Computed values

AgAlSe2 (P-4m2, no. 115), under biaxial strain of -3% in the (001) plane
functional: DFT-PBEsol
median energy of the optical transitions: 4.911 eV
energy relative to the unstrained cell: 8.752 meV/atom
mean in-plane stress, positive in tension: -1.928 GPa

scheelite-type LuVO4, +3% [110] uniaxial strain, lateral dimensions fixed
functional: DFT-PBEsol
median energy of the optical transitions: 6.485 eV
energy relative to the unstrained cell: 7.490 meV/atom
uniaxial stress, positive in tension: 7.341 GPa

8H-SiC
functional: r²SCAN+rVV10
median energy of the optical transitions: 8.022 eV

In2F3 (C2/m)
functional: DFT-PBEsol
median energy of the optical transitions: 4.187 eV

4H-SnS2 (P63mc, no. 186), -2% axial strain in the [11-20] direction
functional: DFT (r2SCAN)
median energy of the optical transitions: 6.026 eV

Mg2SnSiN4 (I-42m, no. 121), +1% axial strain in the [001] direction
functional: vdW-DF2
median energy of the optical transitions: 7.164 eV

CaSbO3 (R-3), +4.5% shear strain between [11-20] and [0001]
functional: DFT-PBEsol
median energy of the optical transitions: 5.666 eV
energy relative to the unstrained cell: 4.777 meV/atom
shear stress: 2.457 GPa

GeHfO3 (Pm-3m, no. 221)
functional: DFT (r2SCAN)
remark: doubtful: two programs disagree under PBEsol
median energy of the optical transitions: 4.882 eV

Pb4SSe2Te (Fmmm)
functional: MN12-SX
median energy of the optical transitions: 3.228 eV

ZnN6 (C2, no. 5), at 2 GPa
functional: DFT-PBEsol
median energy of the optical transitions: 5.705 eV

InNbP2O8 (C2/m, no. 12)
functional: HSE06+BSE
median energy of the optical transitions: 5.952 eV

Cd2Pb3S3Se2 (R-3m, no. 166)
functional: DFT (r2SCAN)
median energy of the optical transitions: 3.573 eV

InSeBr (P3m1, no. 156)
functional: OFR2
median energy of the optical transitions: 5.419 eV

SbOBr (P4/nmm, no. 129)
functional: rev-vdW-DF2
median energy of the optical transitions: 4.737 eV

MgTe (Fm-3m), -0.5% uniaxial strain along [001]
functional: DFT-PBEsol
median energy of the optical transitions: 4.211 eV
energy relative to the unstrained cell: 0.190 meV/atom
uniaxial stress, positive in tension: -0.462 GPa

Pb2GeO4 (I4/mmm, no. 139), with the lattice vectors of Ca2GeO4
functional: MS0
median energy of the optical transitions: 6.583 eV

InSnO3 (P-31m, no. 162), under biaxial strain of -1.6% in the (0001) plane
functional: DFT-PBEsol
median energy of the optical transitions: 5.729 eV
energy relative to the unstrained cell: 4.973 meV/atom
mean in-plane stress, positive in tension: -2.835 GPa

ZnGa2S2TeSe (P1, no. 1), +1.6% [001] uniaxial strain, lateral dimensions fixed
functional: SCAN+rVV10
median energy of the optical transitions: 5.350 eV

Kr (Fm-3m, no. 225), at 8 GPa
functional: rVV10
median energy of the optical transitions: 12.11 eV

Cd3GeO4 (P1, no. 1), with the lattice vectors of Hg3GeO4
functional: DFT (r2SCAN)
median energy of the optical transitions: 4.941 eV

Sb2S3 (R-3c)
functional: DFT (r2SCAN)
median energy of the optical transitions: 3.749 eV

N (C2221, no. 20)
functional: MS1
median energy of the optical transitions: 12.46 eV

BaLi4Sb2 (R-3m, no. 166)
functional: DFT (r2SCAN)
median energy of the optical transitions: 3.711 eV

Ba3As2S8 (P-3m1), +1.5% biaxial strain in the (0001) plane
functional: DFT-PBEsol
median energy of the optical transitions: 5.633 eV
energy relative to the unstrained cell: 2.640 meV/atom
mean in-plane stress, positive in tension: 1.126 GPa